* La8AsTe4S3 [R-3m]: r²SCAN+rVV10 La 5d projected DOS at the Fermi level (states/eV per La atom) 0.54, La 4f projected DOS at the Fermi level (states/eV per La atom) 0.11, As 4s projected DOS at the Fermi level (states/eV per As atom) 0.003, As 4p projected DOS at the Fermi level (states/eV per As atom) 0.052, Te 5s projected DOS at the Fermi level (states/eV per Te atom) 0.002, Te 5p projected DOS at the Fermi level (states/eV per Te atom) 0.055
* PuB4 [P4/mbm]: DFT-r2SCAN bulk modulus K 180 GPa
* ZrCo3As2 [C2/m]: DFT-r2SCAN Fermi-level density of states 0.38 per eV per atom
* NiPtIn4 [P4/mmm]: DFT-r2SCAN ratio of absorption cross-section to particle volume for a small sphere suspended in water at wavelengths of 400 to 700 nm 18 μm²/μm³, ratio of absorption cross-section to particle volume for a small sphere suspended in water at wavelengths of 700 to 1350 nm 4.0 μm²/μm³
* bcc neodymium [Im-3m]: DFT-r2SCAN interband ε_2 at 0.5 eV 83, interband ε_2 at 0.75 eV 62, interband ε_2 at 1 eV 25, interband ε_2 at 1.25 eV 19, interband ε_2 at 1.5 eV 16, interband ε_2 at 2 eV 14
* NaIn2TiBr6 [P-1]: r²SCAN+U+rVV10 calculated bandgap energy 1.47 eV
* Rb2Ag2ZrSe2S2 [C2]: r²SCAN+rVV10 m_h* at 8° from [10−1] 0.52 m₀, m_h* at 8° from [101] 0.76 m₀, hole effective mass along [010] 10 m₀
* RbNa2AuO2 [Pnnm]: DFT-r2SCAN hole eff. mass (a direction) 12 m₀, hole effective mass along c 14 m₀, hole effective mass along [010] 19 m₀
* Na2UGeTe4 [P2/m]: r²SCAN+rVV10 main component V_zz of the EFG tensor at Ge 2.20 ×10²¹ V/m², asymmetry parameter of the electric field gradient at Ge 0.51, Ge quadrupolar coupling magnitude 10.4 MHz, highest nuclear quadrupole resonance frequency of germanium 1.70 MHz
* Rb4MgCl6 [R-3c]: r²SCAN+rVV10 Cl quadrupolar coupling magnitude 8.79 MHz, highest nuclear quadrupole resonance frequency of chlorine 4.44 MHz
* HfZn2In [P4/mmm]: DFT-r2SCAN Hf 5d projected DOS at the Fermi level (states/eV per Hf atom) 0.82, Zn 3d projected DOS at the Fermi level (states/eV per Zn atom) 0.010, In 5s projected DOS at the Fermi level (states/eV per In atom) 0.007, In 5p projected DOS at the Fermi level (states/eV per In atom) 0.17
* Sr2Pt2Ga [C2/c]: DFT-r2SCAN elastic stiffness constant C46 3.5 GPa
* IrSb2 [Pnnm]: DFT-r2SCAN elastic stiffness constant C44 51.8 GPa, elastic stiffness constant C55 85.0 GPa, elastic stiffness constant C66 109 GPa
* Hf3Ir2PdAl3 [P-62m]: DFT-r2SCAN Fermi-level density of states 0.49 per eV per atom
* NiPt [P2/m]: DFT-r2SCAN elastic stiffness constant C44 106 GPa, elastic stiffness constant C55 62.9 GPa, elastic stiffness constant C66 86.4 GPa, elastic stiffness constant C15 -6.2 GPa, elastic stiffness constant C25 15.6 GPa, elastic stiffness constant C35 -37.3 GPa
* ordered LaIn0.5Ga0.5 [P4/mmm]: DFT-r2SCAN elastic stiffness constant C11 69.8 GPa, elastic stiffness constant C12 43.5 GPa, elastic stiffness constant C13 46.3 GPa, elastic stiffness constant C33 67.0 GPa, elastic stiffness constant C44 38.9 GPa, elastic stiffness constant C66 41.3 GPa